Calculated properties

Calculations on orthorhombic KRbZnSnTe4 (I222, #23) with HSE06 yield a calculated band gap of 1.45 eV. Calculations on AlInO2 (I4mm) (+2% uniaxial strain along [110], other dimensions held) with HLE17 yield a calculated band gap of 2.65 eV. Calculations on Cd4HgSeTe4 (I-4) (-1.2% uniaxial strain along [110]) with HSE06 yield a calculated band gap of 1.11 eV. With HISS+SOC, we obtain for cubic NaCdIrH6 (F-43m, #216) (at 2.5 GPa) a calculated band gap of 5.11 eV.